DFT results

compound & symmetry & method & bulk modulus [GPa] \\
\hline
Al2SeS2 & C2/m & r²SCAN+rVV10 & 34 \\
Bi2PdO4 & P4/ncc & r2SCAN & 55 \\
GaIn$_{8}$Mg$_{2}$ & #123 & r2SCAN & 44 \\
Ag$_{2}$Zn & #139 & r2SCAN & 105 \\